Simulation summary

HSE06+D3 run on In2TeS4 (C2/m, no. 12) finished: d_min(S–first shell) = 2.395 Å, distance from sulfur to the furthest atom in its first coordination sphere = 2.561 Å
DFT-HSE06 run on Ag2In2SeS3 (C2, no. 5) finished: d_min(S–first shell) = 2.480 Å, distance from sulfur to the furthest atom in its first coordination sphere = 2.585 Å
DFT-r2SCAN run on CdHgZn2S4 (Cm) finished: d_min(S–first shell) = 2.320 Å, distance from sulfur to the furthest atom in its first coordination sphere = 2.552 Å
HSE06+D3 run on Al2S2IBr (Cm, no. 8) finished: d_min(S–first shell) = 2.305 Å, distance from sulfur to the furthest atom in its first coordination sphere = 2.312 Å
DFT-r2SCAN run on CsRbPb2STe2 (Cm, no. 8) finished: d_min(S–first shell) = 2.713 Å, distance from sulfur to the furthest atom in its first coordination sphere = 2.718 Å
DFT-r2SCAN run on rubidium hydrosulfide (P21/m, no. 11) finished: d_min(S–first shell) = 1.345 Å, distance from sulfur to the furthest atom in its first coordination sphere = 1.345 Å
DFT-r2SCAN run on LiGaSeS (I212121), +1.5% biaxial strain in the (001) plane, other dimensions held (remark: doubtful: two programs disagree under PBEsol) finished: d_min(S–first shell) = 2.306 Å
DFT-r2SCAN run on Y6Ge3Se2S (C2/m, no. 12) finished: d_min(S–first shell) = 2.925 Å, distance from sulfur to the furthest atom in its first coordination sphere = 2.931 Å
r2SCAN+D3(BJ) run on Zr2TiSSe5 (Cm) finished: d_min(S–first shell) = 2.431 Å, distance from sulfur to the furthest atom in its first coordination sphere = 2.544 Å